- clean Si(111)-2×2 with adatoms, band of the antisymmetric Si-H stretch of SiH2 bonded to two Si (one mode per cell) at the reacting site after the step Si2H6(g) → Si2H5* + H* (at an adatom and the nearest rest atom (bare Si and bare Si)), 1.5 nm² cell: GGA-PBEsol (remark: not checked against measurements; the product may have lower forms) infrared intensity per cell for polarization perpendicular to the surface 0.7 km/mol